According to HSE06, hexagonal Cu2KP2Y (P63/mmc, #194) has a density of 4.31 g/cm3.
At the r2SCAN level, orthorhombic AsCs (C2221, #20) shows a density of 4.32 g/cm3 and a cohesive energy (E_coh) of 2.29 eV/atom.
According to a learned potential, on a structure that the potential relaxed and DFT didn't, rhombohedral BiGe2NaO6 (R-3, #148) has a volume of the MLFF-optimized structure without DFT optimization of 12.74 A^3/atom, a MLFF formation energy E_form of the MLFF-optimised structure without DFT re-optimisation of -1.770 eV/atom and an energy relative to competing phases from a machine-learning potential, on a geometry optimized with the potential but not with DFT of 76 meV atom⁻¹.
At the r2SCAN+U level, monoclinic cobalt tetrafluoride (C2/c, #15) shows a magnetization M of 0.00 Bohr magnetons per atom.
According to r2SCAN+U+rVV10, monoclinic Cl3CrTl (C2/c, #15) has a computed bandgap of 0.31 eV.
According to r2SCAN+U+rVV10, CuMnCl3 (R-3) has a formation energy from the elements of -1.20 eV/atom.
At the r2SCAN level, orthorhombic N3Th2V (Immm, #71) shows a density of 10.41 g/cm3, an energy above the convex hull of competing phases of -51 meV atom⁻¹, a cohesive energy (E_coh) of 6.84 eV/atom and a total DOS at the Fermi energy of 0.19 per eV per atom.
At the r2SCAN level, RbPrO2 (R-3m) (remark: 4f levels left out) shows a computed bandgap of 3.82 eV.